crystal & space group & system & functional & remark & result \\
\hline
PdZn7 & Fm-3m & Li substituting for Pd, 1 in 4 & r²SCAN & - & electronic DOS in a window of about ±0.4 eV centered on the Fermi energy 0.271 states/eV per atom \\
ScNbPd14 & P4/mmm & neutral Pd vacancy (site 5 of 5), 32-atom cell, from the pure elements & r²SCAN & - & ΔE$_f$ 1.6 eV \\
LiAgGa2S4 & I-4 & - & PBEsol & - & formation enthalpy -0.8 eV atom⁻¹ \\
Ba4Si5Ge3 & R3 & - & r²SCAN & - & formation energy referenced to the P4332 phases of BaSi$_2$ and BaGe$_2$ 6.878 meV per atom \\
BaRuPtO6 & P312 & neutral Cu interstitial, 27-atom cell & PBEsol & - & electronic DOS in a window of about ±0.4 eV centered on the Fermi energy 0.429 states/eV per atom; electron spin polarization in an energy window around E$_F$ 7.65 %; total spin magnetic moment of the cell 5.007 μ_B; maximum spin magnetic moment on a single atom 1.167 μ_B \\
Cs2TiF6 & Fm-3m & (110) surface, 12.7 Å film & HSE06 & - & calculated energy gap 7.1 eV \\
Au8CuIn2 & Immm & (001) surface, 11.8 Å film & HSE06 & - & workfunction 4.5 eV \\
CaAg$_2$TeSe$_4$ & Imma & (110) surface, 8.5 Å film & r²SCAN & - & surface formation energy 0.3 J/m^2 \\
SrPd4Si2 & P42/mnm & (001) surface, 3.8 Å film & HSE12s & doubtful & electronic DOS in a window of about ±0.2 eV centered on the Fermi energy 0.540 states/eV per atom \\
HfIrCoAl & I-4m2 & - & HSE06 & - & magnetization M 0.2 μB per atom \\
Cd3ZnSn2O8 & Pm & - & HSE06 & - & calculated widest DOS gap near the Fermi level E$_F$ 2.236 eV; calculated gap between the highest occupied and lowest unoccupied levels 2.236 eV \\
CdZn$_2$Se$_3$ & P3m1 & (11-20) surface, 8.2 Å film & PBE0@PBE & - & conduction band minimum below the vacuum level 3.5 eV \\